crystal  system  theory  remark  result
regular hafnium-oxygen bond near the interface of amorphous HfO2 on amorphous InGa3Zn2O8  3.0 Å into the amorphous HfO2 from interface 1, total charge 0, reaction: Hf-O + H2O → Hf-OH + H-O  RPBE  one path at one site in one model; a route with other bond changes is lower; may include a change elsewhere in the stack; the reactants have a lower arrangement; not checked against measurements  forward barrier 1.28 eV
non-crystalline InGaZnO4  Zn atom (neighbours O at 2.09, 2.11, 2.11 and 2.28 Å; H at 1.61 Å; nearest metal Zn at 2.75 Å; 1.61 Å from the defect) at interstitial H (charge -1; as H on metal; nearest metals Zn at 1.6 Å, Zn at 1.8 Å, In at 2.7 Å, In at 2.7 Å and Zn at 3.2 Å)  LAK ΔSCF on r2SCAN geometries  not checked against measurements; a learned potential made the glass; usually not the lowest form at this charge; includes a lasting rearrangement of the glass; without the cell's charged background, about 0.2 eV higher per unit of positive charge  core-level Zn 2p binding-energy shift (relative to its element's mean in the defect-free film) 0.15 eV
amorphous SiO2 with 4.1×10¹⁴ OH/cm²  reaction O-H* + HfCp2Me2 → O-Hf(C5H5)2Me* + CH4 (HfCp2Me2 = bis(cyclopentadienyl)dimethylhafnium) at a full inhibitor layer of bis(dimethylamino)dimethylsilane (bound by SiMe2(NMe2)2 + H* → SiC4H12N* + C2H7N; 2.1 per nm²), cell footprint 1.45 nm², gas pressure set to 10 Pa  transition-state theory on ωB97M-V//r2SCAN+rVV10  not checked against measurements; one patch of a glass that a learned potential made; the slab has a lower form; with estimated vibrations  log10 of the net rate per site in s⁻¹, ignoring competing reactions (150 °C) -9.2; log10 of the net rate per site in s⁻¹, ignoring competing reactions (250 °C) -7.9; log10 of the net rate per site in s⁻¹, ignoring competing reactions (350 °C) -7.1
bare TiN(100)  reaction HfCl4 → HfCl3* + Cl* at a full inhibitor layer of trimethoxy(propyl)silane (bound by Si(nPr)(OMe)3 → SiC5H13O2* + CH3O*; 1.7 per nm²), 1.78 nm² cell, gas at 10 Pa  transition-state theory on rev-vdW-DF2//r2SCAN+rVV10  not checked against measurements; from a constrained structure, not a true saddle; its electronic state is in doubt; with estimated vibrations  log10 of the net rate per site in s⁻¹, ignoring competing reactions (150 °C) 4.2; log10 of the net rate per site in s⁻¹, ignoring competing reactions (250 °C) 4.1; log10 of the net rate per site in s⁻¹, ignoring competing reactions (350 °C) 3.8
initially clean m-ZrO2(-111) with an adsorbed HF density of 5.3 × 10¹⁴ cm⁻²  surface area of 1.33 nm² per cell  RPBE//r2SCAN+rVV10  a rebuilt layer, which a real surface needn't reach  shift of the vacuum level from the unmodified surface (against the potential deep in the slab) 0.06 eV
InAs (F-43m) with a substitutional beryllium concentration of 1.1×10²¹ cm⁻³ (6.25% of the indium sublattice)  neutral dopant repeated periodically, cell clamped at the dopant-free r2SCAN+rVV10 lattice, SO coupling ignored  TASK on r2SCAN geometries  not checked against measurements  Fermi level below the valence band edge (undoped host with as many holes in jellium) 0.290 eV
amorphous HfO2 with 6.7×10¹⁴ OH/cm²  reaction O-H* + HfCpCl3 → O-HfCl3* + CpH (HfCpCl3 = trichloro(cyclopentadienyl)hafnium) at a full inhibitor layer of (dimethylamino)trimethylsilane (bound by SiMe3(NMe2) + H* → SiC3H9* + C2H7N; 2.5 per nm²), less one molecule per cell,, A = 1.19 nm² per cell  r2SCAN+rVV10  one patch of a glass that a learned potential made  reacting H-C distance at the transition state 1.34 Å; reacting Hf-O distance at the transition state 2.01 Å; reacting O-H distance at the transition state 1.36 Å; reacting Hf-C distance at the transition state (shortest of 5) 2.53 Å; reacting Hf-C distance at the transition state (longest of 5) 3.62 Å
clean Si(001)-(2×1) surface  band of the symmetric Si-Cl stretch of Cl bonded to Si (one mode per cell) at the reacting site after the step SiH2Cl2(g) → SiHCl2* + H* (at the two atoms of one dimer (bare Si and bare Ge)), in-plane cell area of 2.4 nm²  DFT-PBEsol  the product may have lower forms  mean length of the stretching bonds 2.056 Å